HfLi₂Se₅Sr₂ in C2/m (-0.5% biaxial strain in the (001) plane) was studied in r²SCAN, where its energy relative to the unstrained cell equals 0.381 meV/atom and its mean in-plane stress, positive in tension equals -0.498 GPa.

Within r2SCAN+D3(BJ), Sr3Ga3Ge2SbO14 in P321 (+3% biaxial strain in the (0001) plane, other dimensions held) is found to have an energy relative to the unstrained cell of 16.46 meV/atom and a mean in-plane stress, positive in tension of 6.146 GPa.